At the PBEsol+DMFT level, V4SbSe8 in F-43m shows a highest long-lived on-site d-electron moment in the paramagnetic (PM) phase of 1.662 μB and a max. d-shell μ_inst of 2.352 μB. At the DFT-PBEsol level, Ag at the Zn position in Al3ZnRu2 in P4/mmm (1 out of 4) (remark: doubtful) shows an electronic DOS in a window of about ±0.4 eV centered on the Fermi energy of 0.326 states/eV per atom. According to DFT-PBEsol, the (110) surface plane of AgPdSr2 in P4/mmm (7.9 Å thin film) (remark: doubtful) has an electronic DOS in a window of about ±0.2 eV centered on the Fermi energy of 0.521 states/eV per atom. At the OFR2 level, V substituting for Ti in tetragonal PbTiO3 in P4mm (25% V) (remark: doubtful: it relaxed to a cell whose proportions differ from the given one's by over 8%) shows a total magnetization of the cell of 1 μB and a maximum local spin moment of 0.900 μB. According to DFT-r2SCAN, Hg3Pb3SeTe4S in Cm has an atomic volume of 34 Å³ per atom. According to DFT-HSE06, C at the O position in Zn2SiO4-II (1 out of 16) has a theoretical energy gap between occupied and unoccupied states of 2.374 eV. According to PET-MAD-S 1.6 (machine-learned potential), the (110) surface plane of PdIrNb2 in P4/mmm (4.0 Å thin film) has a surface energy of 2.5 J/m². According to MACE-MPA-0 (machine-learned potential), In2Cu3Pd4 in C2/m has a GH of 38.20 GPa, a VRH Young's modulus of 103.9 GPa, a Poisson's ratio (Voigt–Reuss–Hill average) of 0.359, a polycrystalline P-wave velocity of 4.151 km/s, a speed of sound (shear waves, polycrystal) of 1.944 km/s and a Debye characteristic temperature from elastic data of 261.6 K. According to DFT-r2SCAN, a neutral As-site vacancy (site 1 of 4) in AlIn6As4Sb3 in R3m (relative to the pure elements, supercell of 42 atoms) (remark: doubtful) has a defect formation enthalpy ΔHf of 2.6 eV. At the DFT-PBEsol level, Sc at the Ta position (site 1 of 3) in NbTa4Hf3C8 in P2/m (1 out of 8) shows an energy of substitution of -0.2 eV. At the r2SCAN+rVV10 level, the (110) surface of LaCN2F in P21/m (6.3 Å film) (remark: doubtful: the cells may differ in a second way, such as a distortion that only some of them made, so their differences needn't come from the stated change) shows an ionization energy of 5.6 eV. According to DFT-HSE06, a neutral In vacancy (12-fold site) in Ca3In4Ge2 in P31m (27-atom cell, from the pure elements) (remark: doubtful: it includes the strain energy of another functional's geometry) has a defect formation enthalpy ΔHf of 0.3 eV. At the DFT (LDA) level, Ga at the Cu position in Cu2PtMn in I4/mmm (25% Ga-doped) shows an electronic DOS in a window of about ±0.4 eV centered on the Fermi energy of 0.415 states/eV per atom, a spin polarisation near the Fermi level of -19.90 %, a total magnetization of the cell of 7.889 μB and a maximum local spin moment of 3.497 μB. At the DFT-HSE06 level, the (11-20) surface plane of ordered Zr0.5Ti0.5B2 in P6/mmm (6.2 Å thin film) shows a theoretical band gap Eg of 0.0 eV. According to rev-vdW-DF2, the (001) surface plane of Rh3W in Pmmn (9.5 Å thin film) has a work function Φ of 5.0 eV. At the DFT-r2SCAN level, PtGe2 in Fm-3m shows an electronic DOS in a window of about ±0.2 eV centered on the Fermi energy of 0.372 states/eV per atom and a ⟨vF⟩ of 8.085 10⁵ m/s. At the MACE-MPA-0 (machine-learned potential) level, the (001) surface plane of In2Zr in I41/amd (13.6 Å thin film) shows a surface energy of 1.0 J/m². At the DFT-HSE06 level, a (010)-oriented slab of Zn3Sr2O5 (roughly 8 angstroms thick, using the ordered phase's crystallographic axes, outermost zinc atoms replaced by mercury) shows a theoretical smallest direct gap of 2.072 eV. According to rMS-RPBEl, the (110) surface plane of Pt4V in I4/m (8.7 Å thin film) has an electronic DOS in a window of about ±0.2 eV centered on the Fermi energy of 1.132 states/eV per atom. At the DFT-HSE06 level, the (010) surface plane of In3AsS3 in Cm (6.1 Å thin film) shows a theoretical smallest direct gap of 2.101 eV. According to mBJ, TiAgCuMgS4 in I-4 (remark: doubtful) has a directionally averaged hole effective mass (harmonic mean) of 1.855 m_0. At the SOGGA level, La at the Ti position in C15 Co2Ti (1 out of 8) shows an electronic DOS in a window of about ±0.4 eV centered on the Fermi energy of 1.345 states/eV per atom. At the HSEsol level, ZrCa2O4 in Pbam shows a CBM effective mass of 0.86 m_0. According to PET-OMat-S (machine-learned potential), a neutral Mg-site vacancy (site 1 of 2) in Zn3CdMg2O6 in Pm (relative to the pure elements, supercell of 24 atoms) has a defect formation enthalpy ΔHf of 7.9 eV. At the optB86b-vdW level, WZr2Hf2C5 in R3m shows an electronic DOS in a window of about ±0.4 eV centered on the Fermi energy of 0.231 states/eV per atom. At the DFT-r2SCAN level, a (111)-oriented slab of Pb3Yb (ca. 8 Å thick, outermost lead exchanged for indium) shows a work function Φ of 3.7 eV. At the DFT-PBEsol level, Fe at the vanadium position (site 2 of 3) in V3NbO8 in Cm (11.1% Fe-doped) shows an electronic DOS in a window of about ±0.4 eV centered on the Fermi energy of 0.462 states/eV per atom, a spin polarisation near the Fermi level of 52.09 %, a total magnetization of the cell of 13.17 μB and a maximum local spin moment of 3.283 μB. According to mBEEF, IrTaSi in Pnma has an electronic DOS in a window of about ±0.4 eV centered on the Fermi energy of 0.291 states/eV per atom. At the DFT-r2SCAN level, Ti7AgZn6O21 in R3 (large pair separation) shows a unit cell dimension a of 13.54 angstrom, a c-axis length of 13.79 angstrom and a shortest Ag–Ag distance of 6.378 angstrom. According to DFT (LDA), Zn3Ni2Ge in Fd-3m (remark: doubtful: it includes the strain energy of another functional's geometry) has a formation enthalpy of -0.3 eV per atom. According to r2SCAN+rVV10, a neutral Ag-on-Mn antisite defect in InMnAgTe3 in P1 (relative to the pure elements, supercell of 36 atoms) (remark: doubtful: it includes the strain energy of another functional's geometry) has a defect formation enthalpy ΔHf of 1.3 eV. At the DFT-HSE06 level, the (110) surface of SrCa4S5 in C2/m (11.4 Å film) shows a theoretical band gap Eg of 2.9 eV.